{"formula": "(2×1)-reconstructed Si(001) slab with the remaining surface sites capped by H atoms", "case": "reaction Si3H8(g) → Si3H7* + H* (dissociative adsorption) at the two atoms of one dimer (bare Si and bare Si), simulation cell of area 2.36 nm²", "xc": "r2SCAN+rVV10", "change in outward dipole moment per cell from the initial surface to the transition state [e Å]": 0.14, "TS partial charge on the reacting H atom (Hirshfeld partitioning) [e]": -0.05, "change in the cell's outward dipole (with the products adsorbed, from the surface before the step) [e Å]": 0.09}
{"formula": "α-quartz SiO2(0001) with 9.7 F per nm²", "case": "etch step (*O)SiF3 + COF2(g) → *OCOF + SiF4(g) (COF2 breaking the last Si-O back bond; once the site has reacted with 1 HF), 1.44 nm² cell", "xc": "r2SCAN+rVV10", "Δμ per cell along the outward normal (final minus initial surface, any gaseous product removed) [e Å]": -0.04}